L12 NbRu3 [Pm-3m] by DFT-LDA -> density of states within about 0.4 eV of the Fermi level 1.120 states/eV per atom
Zr4InC2Se [P-6m2], Sn_Zr (site 2 of 2), 1 out of 16 by HSE -> density of states within about 0.4 eV of the Fermi level 0.244 states/eV per atom
YMnC2 [P63/mmc], neutral V_C, simulation box of 32 atoms by r²SCAN -> density of states within about 0.4 eV of the Fermi level 0.332 states/eV per atom, spin polarisation near the Fermi level 1.66 %, largest spin moment on one atom 3.089 μB
2H-tantalum disulfide, I_S, 1 out of 16 by optB86b-vdW (remark: doubtful: the cells may differ in a second way, such as a distortion that only some of them made, so their differences needn't come from the stated change) -> density of states within about 0.4 eV of the Fermi level 0.510 states/eV per atom
Pd6Sn2Te [P-62m], neutral Pd_Sn, simulation box of 27 atoms by r2SCAN+SOC -> density of states within about 0.4 eV of the Fermi level 0.345 states/eV per atom
LaRh3 [C2/m], Pt_Rh (site 3 of 3), 1 out of 27 by r²SCAN -> density of states within about 0.4 eV of the Fermi level 0.908 states/eV per atom
Sc4IrRh3Pt4Zn4 [P-43m] by r²SCAN -> density of states within about 0.4 eV of the Fermi level 0.397 states/eV per atom, energy of mixing from ScRhPtZn and ScIrPtZn in the F-43m structure -0.079 meV/atom
YB6 [Pm-3m], Dy substituting for Y, 1 in 8 by HSE -> density of states within about 0.4 eV of the Fermi level 0.128 states/eV per atom, spin polarisation near the Fermi level -17.43 %, net spin moment of the cell 4.213 μB, largest spin moment on one atom 4.220 μB
RuRh7Pt4 [P-3m1] by rev-vdW-DF2 -> density of states within about 0.4 eV of the Fermi level 1.418 states/eV per atom
Hf4Bi2AsP [P-3m1], neutral Hf vacancy (next to 3 P), 32-atom cell by optB86b-vdW -> density of states within about 0.4 eV of the Fermi level 0.464 states/eV per atom
PdAl2 [Pnma] by TM -> density of states within about 0.4 eV of the Fermi level 0.243 states/eV per atom
Fe5NiB6 [Amm2], neutral Fe vacancy (site 2 of 3), 36-atom cell by r²SCAN -> density of states within about 0.4 eV of the Fermi level 0.538 states/eV per atom, spin polarisation near the Fermi level -36.53 %, net spin moment of the cell 21.09 μB, largest spin moment on one atom 1.868 μB